- methylated amorphous SiO2 (a model of SiOCH), with 2.8 Si-CH3 and 1.4 OH per nm², carrying the product of O-H* + Ru(tmm)(CO)3 → O-Ru(CO)3(tmm·H)*, H2 adsorbed, 1.45 nm² cell: r2SCAN+rVV10 (remark: one patch of a glass that a learned potential made; the precursor's own reaction is doubtful; the slab may have a lower form) nearest-neighbor distance from the molecule's H to surface O 2.71 Å, adsorbate net charge from Bader analysis 0.00 e